First-principles data

Compound, Symmetry, System, Method, Remark, Result
Mg2Pd3Sn2, R3m, -, PET-OMat-S (machine-learned potential), -, E_form -0.6 eV atom⁻¹
Cd2SiO4, Fddd, "neutral cadmium-on-silicon antisite defect, 28-atom cell", PBEsol, -, net spin magnetisation per cell 2 Bohr magnetons; maximum atom-resolved spin moment 0.255 Bohr magnetons
Hf2ZnIn, -, "(110)-oriented film, about 8 Å thick", r2SCAN, -, vacuum work function 4.0 eV
LaAlGe2, Cmcm, -, PET-OMAD-S (machine-learned potential), without LO-TO splitting, ω_max(Γ) 322 1/cm